- clean (100) surface of TiN, reaction MoCl5 → MoCl4* + Cl* at a full inhibitor layer of pivalic acid (bound by tBuCOOH → C5H9O2* + ½ H2; 3.9 per nm²), less one molecule per cell,, simulation cell cross-section 1.78 nm²: r2SCAN+rVV10 reacting Mo-Cl distance at the transition state 2.88 Å, reacting Cl-Ti distance at the transition state 3.00 Å
- Ru(0001) (clean surface), reaction MoCl5 → MoCl4* + Cl* at a full inhibitor layer of trimethoxy(propyl)silane (bound by Si(nPr)(OMe)3 → SiC6H15O3* + ½ H2; 1.9 per nm²), simulation cell cross-section 1.57 nm²: r2SCAN+rVV10 (remark: an unconfirmed saddle; the inhibitors move aside, over an unknown barrier) reacting Mo-Cl distance at the transition state 2.88 Å, reacting Cl-Ru distance at the transition state 2.45 Å
- W(110) (clean surface), reaction MoOCl4 → MoOCl3* + Cl* at a full inhibitor layer of trimethoxy(propyl)silane (bound by Si(nPr)(OMe)3 → SiC5H13O2* + CH2O* + ½ H2; 2.0 per nm²), simulation cell cross-section 1.48 nm²: r2SCAN+rVV10 (remark: the inhibitors move aside, over an unknown barrier) reacting Mo-Cl distance at the transition state 2.68 Å, reacting Cl-W distance at the transition state 4.07 Å
- bare Co(0001), reaction MoCl5 → MoCl4* + Cl* at a full inhibitor layer of acetylacetone (enol) (bound by Hacac → C5H7O2* + ½ H2; 2.7 per nm²), less one molecule per cell,, 1.47 nm² cell: r2SCAN+rVV10 reacting Mo-Cl distance at the transition state 3.03 Å, reacting Cl-Co distance at the transition state 2.30 Å
- Cu(111) (clean surface), reaction MoCl5 → MoCl4* + Cl* at a full inhibitor layer of 3-hexyne (bound by hexyne → C6H9* + ½ H2; 2.7 per nm²), less one molecule per cell,, simulation cell cross-section 1.48 nm²: r2SCAN+rVV10 (remark: an unconfirmed saddle; the inhibitors move aside, over an unknown barrier) reacting Mo-Cl distance at the transition state 3.11 Å, reacting Cl-Cu distance at the transition state 2.52 Å
- model ruthenium native oxide, disordered RuO2 on Ru(0001), OH density 3.8 per nm², reaction MoCl5 → MoCl4* + Cl* at a full inhibitor layer of acetic acid (bound by AcOH + OH* → C2H3O2* + H2O; 3.8 per nm²), less one molecule per cell,, simulation cell cross-section 1.57 nm²: r2SCAN+rVV10 (remark: one patch of a glass that a learned potential made; the reference layer relaxed to a lower form) reacting Mo-Cl distance at the transition state 3.37 Å, reacting Cl-Ru distance at the transition state 2.29 Å
- bare Mo(110), reaction MoO2Cl2 → MoO2Cl* + Cl* at a full inhibitor layer of 3-hexyne (bound by hexyne → C6H9* + ½ H2; 3.3 per nm²), less one molecule per cell,, 1.54 nm² cell: r2SCAN+rVV10 (remark: an unconfirmed saddle) TS Mo···Cl distance, shorter reacting contact 2.94 Å, larger reactive Mo-Cl separation at the transition state 3.02 Å, Mo–Mo distance at the reaction center in the transition-state structure 2.71 Å